DFT results

r²SCAN gives substitutional Cu on the Sc site at the Σ5 (310)[001] symmetric tilt grain boundary in L1₂-ordered Al₃Sc (most compressed Sc substitutional site, solute coverage 1/1.06 nm⁻²) (remark: not checked against measurements) a segregation energy E_seg (zero: solute substituting in bulk Al₃Sc, negative: bound) of -0.11 eV.